Crystal, Symmetry, System, Functional, Calculated occupied-unoccupied gap [eV]
Sb2Se2Te, R-3m, "Mg_{Sb} center, 25% Mg", LDA, 0.000